DFT results

HSE06 gives Tl9NdTe6 (I4/m) (remark: 4f levels left out) a computed minimum direct energy gap of 1.07 eV.

r2SCAN+rVV10 gives a (001)-oriented surface of (N3S4)(NO3) (P21/c) a γ_surf of 0.21 J/m^2.